| compound | symmetry | case | theory | remark | result | measured |
|---|---|---|---|---|---|---|
| monoclinic Mo2Lu2C3 | No. 12 | - | r2SCAN | - | power reflection coefficient at 589 nm 44.98 %; refractive index n (λ = 589 nm) 3.277; imaginary part of the refractive index at 589 nm 2.352; refractive index n (λ = 193 nm) 2.127; imaginary part of the refractive index at 193 nm 2.033 | - |
| monoclinic ZrYBa2O6 | No. 12 | +0.75% biaxial strain in the (010) plane | r2SCAN | - | power reflection coefficient at 589 nm 5.945 %; refractive index n (λ = 589 nm) 1.642; imaginary part of the refractive index at 589 nm 0.053; refractive index n (λ = 193 nm) 2.637; imaginary part of the refractive index at 193 nm 0.887 | - |
| fcc gold | - | +0.75% biaxial strain in the (111) plane | AM05 | - | power reflection coefficient at 589 nm 54.34 %; refractive index n (λ = 589 nm) 1.341; imaginary part of the refractive index at 589 nm 2.503; refractive index n (λ = 193 nm) 1.891; imaginary part of the refractive index at 193 nm 1.474 | unstrained Au (Fm-3m): refractive index = 0.2 (at 600 nm, interference layer reflectometry) |
| Ba2LiAg3Sn4 | P-4m2 | - | r2SCAN | - | power reflection coefficient at 589 nm 49.34 %; refractive index n (λ = 589 nm) 1.502; imaginary part of the refractive index at 589 nm 2.366; refractive index n (λ = 193 nm) 0.914; imaginary part of the refractive index at 193 nm 1.732 | - |
| monoclinic Hg4Se3S | No. 8 | - | HSE12 | doubtful: the cells may differ in a second way, such as a distortion that only some of them made, so their differences needn't come from the stated change | power reflection coefficient at 589 nm 24.00 % | - |
| hexagonal InGeP | No. 186 | -1.5% biaxial strain in the (11-20) plane | PBEsol | - | power reflection coefficient at 589 nm 68.86 %; refractive index n (λ = 589 nm) 3.108; imaginary part of the refractive index at 589 nm 4.800; refractive index n (λ = 193 nm) 0.539; imaginary part of the refractive index at 193 nm 2.337 | - |
| orthorhombic GaAlB4 | No. 71 | - | r2SCAN | - | power reflection coefficient at 589 nm 76.07 %; refractive index n (λ = 589 nm) 1.659; imaginary part of the refractive index at 589 nm 4.546; refractive index n (λ = 193 nm) 3.034; imaginary part of the refractive index at 193 nm 2.436 | - |
| Cu2CdSnO4 | C2 | - | rev-vdW-DF2 | - | power reflection coefficient at 589 nm 24.67 %; refractive index n (λ = 589 nm) 2.250; imaginary part of the refractive index at 589 nm 1.177; refractive index n (λ = 193 nm) 1.364; imaginary part of the refractive index at 193 nm 1.071 | - |
| orthorhombic Al3Pd2RhY2La | No. 38 | - | PBEsol | - | power reflection coefficient at 589 nm 54.09 %; refractive index n (λ = 589 nm) 2.536; imaginary part of the refractive index at 589 nm 3.097; refractive index n (λ = 193 nm) 1.096; imaginary part of the refractive index at 193 nm 1.827 | - |
| Ru4Pd4Ni | I4/mmm | - | TASK | - | power reflection coefficient at 589 nm 77.71 %; refractive index n (λ = 589 nm) 2.765; imaginary part of the refractive index at 589 nm 5.954; refractive index n (λ = 193 nm) 0.857; imaginary part of the refractive index at 193 nm 2.191 | - |
| triclinic Ag2KRbCl6 | No. 2 | - | rSCAN | - | power reflection coefficient at 589 nm 7.522 %; refractive index n (λ = 589 nm) 1.410; imaginary part of the refractive index at 589 nm 0.539; refractive index n (λ = 193 nm) 1.893; imaginary part of the refractive index at 193 nm 0.221 | - |
| trigonal PtNbHfS6 | No. 156 | +2% uniaxial strain along [11-20], other dimensions held | rev-vdW-DF2 | - | power reflection coefficient at 589 nm 42.88 %; refractive index n (λ = 589 nm) 4.050; imaginary part of the refractive index at 589 nm 1.691; refractive index n (λ = 193 nm) 2.051; imaginary part of the refractive index at 193 nm 1.661 | - |
| monoclinic WYAs3 | No. 11 | -0.5% biaxial strain in the (001) plane | r2SCAN | - | power reflection coefficient at 589 nm 37.10 %; refractive index n (λ = 589 nm) 2.560; imaginary part of the refractive index at 589 nm 1.899; refractive index n (λ = 193 nm) 1.508; imaginary part of the refractive index at 193 nm 1.655 | - |
| monoclinic Pt2TiSe6 | No. 12 | - | r2SCAN+D3(BJ) | - | power reflection coefficient at 589 nm 44.40 %; refractive index n (λ = 589 nm) 4.015; imaginary part of the refractive index at 589 nm 1.932; refractive index n (λ = 193 nm) 1.741; imaginary part of the refractive index at 193 nm 1.461 | - |
| orthorhombic Ru5Mo | No. 65 | at 1.5 GPa | r2SCAN | - | power reflection coefficient at 589 nm 70.97 %; refractive index n (λ = 589 nm) 3.686; imaginary part of the refractive index at 589 nm 5.369; refractive index n (λ = 193 nm) 0.751; imaginary part of the refractive index at 193 nm 2.632 | - |
| orthorhombic InPt4La | No. 65 | - | r2SCAN | - | power reflection coefficient at 589 nm 60.15 %; refractive index n (λ = 589 nm) 2.765; imaginary part of the refractive index at 589 nm 3.685; refractive index n (λ = 193 nm) 1.504; imaginary part of the refractive index at 193 nm 1.531 | - |
| tetragonal NbHfSr2Se6 | No. 123 | - | PBEsol | - | power reflection coefficient at 589 nm 37.99 %; refractive index n (λ = 589 nm) 2.216; imaginary part of the refractive index at 589 nm 1.988; refractive index n (λ = 193 nm) 1.811; imaginary part of the refractive index at 193 nm 1.473 | - |
| Ag4Mg5Tl | P4/mmm | +4.5% biaxial strain in the (001) plane | PBEsol | - | power reflection coefficient at 589 nm 85.04 %; refractive index n (λ = 589 nm) 0.984; refractive index n (λ = 193 nm) 0.525; imaginary part of the refractive index at 193 nm 1.368 | - |
| Pb2SeS3 | Pmc21 | - | r2SCAN | - | power reflection coefficient at 589 nm 37.24 %; refractive index n (λ = 589 nm) 3.943; imaginary part of the refractive index at 589 nm 0.835; refractive index n (λ = 193 nm) 1.306; imaginary part of the refractive index at 193 nm 1.942 | - |
| tetragonal InNi4Ce2Si3 | No. 115 | - | r2SCAN | - | power reflection coefficient at 589 nm 51.34 %; refractive index n (λ = 589 nm) 2.450; imaginary part of the refractive index at 589 nm 2.870; refractive index n (λ = 193 nm) 1.828; imaginary part of the refractive index at 193 nm 2.179 | - |
| tetragonal PdRuSi | No. 129 | - | LDA | - | power reflection coefficient at 589 nm 43.22 %; refractive index n (λ = 589 nm) 3.068; imaginary part of the refractive index at 589 nm 2.251; refractive index n (λ = 193 nm) 1.347; imaginary part of the refractive index at 193 nm 1.648 | - |
| orthorhombic LaSbS | No. 59 | on the lattice of LaAsS | PBEsol | - | power reflection coefficient at 589 nm 37.66 %; refractive index n (λ = 193 nm) 1.777; imaginary part of the refractive index at 193 nm 2.241 | - |
| rhombohedral Sc3BiO6 | No. 148 | - | HSE06+BSE | - | power reflection coefficient at 589 nm 16.74 %; refractive index n (λ = 589 nm) 2.385 | - |
| hexagonal tungsten silicide | - | - | PBEsol | - | power reflection coefficient at 589 nm 54.71 %; refractive index n (λ = 589 nm) 5.274; imaginary part of the refractive index at 589 nm 2.687; refractive index n (λ = 193 nm) 2.332; imaginary part of the refractive index at 193 nm 3.647 | WSi2 (C11b, I4/mmm): refractive index = 1.159 (single crystal, at 193.7 nm, in the basal plane, reflectivity and ellipsometry) |